{"compound": "TlSr16Bi8Sc6RhO48", "space_group": "P-1, triclinic", "system": "(001)-oriented surface", "method": "r2SCAN", "remark": "may be polar", "E_surf [J/m2]": 1.1}
{"compound": "SrZn2F6", "space_group": "P-31m, trigonal", "method": "r2SCAN", "formation energy from the elements [eV per atom]": -3.1}
{"compound": "rock salt GdN", "method": "r2SCAN", "magnetic moment per atom [μ_B/atom]": 3.5, "measured": "saturation moment per atom = 3.3 μB (0 K)"}
{"compound": "Bi", "space_group": "Fmmm", "method": "optB86b-vdW", "volumetric mass density [g/cm³]": 10.66, "DOS(EF) [per eV per atom]": 0.53, "measured": "Bi (rhombohedral, R-3m): density = 9.78 g/cm³ (293 K)"}
{"compound": "cristobalite-type BAsO4", "method": "r²SCAN+rVV10", "formation energy from the elements [eV per atom]": -1.9}
{"compound": "Li2Mg2O3", "space_group": "R-3m, rhombohedral", "method": "r2SCAN", "volumetric mass density [g/cm³]": 3.04, "energy relative to the most stable decomposition products [meV atom⁻¹]": 27, "energy of cohesion [eV per atom]": 4.68}
{"compound": "Hf5Hg2B8", "space_group": "P-3m1, trigonal", "system": "(0001)-oriented surface", "method": "r2SCAN", "E_surf [J/m2]": 1.0}
{"compound": "LaCo2Al9", "space_group": "P6/mmm, hexagonal", "system": "(20-21)-oriented surface", "method": "r2SCAN", "remark": "perhaps lowered by a distortion", "E_surf [J/m2]": 0.8}
{"compound": "Sr5Si2N6", "space_group": "C2/c, monoclinic", "method": "r2SCAN", "volumetric mass density [g/cm³]": 4.45, "energy relative to the most stable decomposition products [meV atom⁻¹]": -57, "energy of cohesion [eV per atom]": 4.81}
{"compound": "AlAsO3", "space_group": "C2/c", "method": "r²SCAN+rVV10", "atomic volume [Å^3/atom]": 11}
{"compound": "Sr4InAs3Te", "space_group": "Pbam, orthorhombic", "method": "HSE06", "theoretical VBM–CBM gap [eV]": 1.5}
{"compound": "Sr2Ru3O10", "space_group": "P1, triclinic", "system": "(1-12)-oriented surface", "method": "r2SCAN", "E_surf [J/m2]": 0.6}
{"compound": "SrPb2NdGaTi3O12", "space_group": "P1, triclinic", "method": "r2SCAN", "atomic volume [Å^3/atom]": 12}
{"compound": "Zr7Ga4C5", "space_group": "P-3m1, trigonal", "method": "r2SCAN", "shear modulus G [GPa]": 89, "Young's modulus [GPa]": 222}
{"compound": "ScIn2GaO6", "space_group": "Pna2_1, orthorhombic", "method": "G0W0@r²SCAN (with r²SCAN's spin-orbit coupling added)", "theoretical Eg^dir (G0W0+SOC) [eV]": 4.20, "theoretical ΔEg (direct minus fundamental, SOC-corrected G0W0) [eV]": 0.03}
{"compound": "W2Pt4Cu", "space_group": "I4/mmm", "method": "r2SCAN", "formation energy from the elements [eV per atom]": -0.3}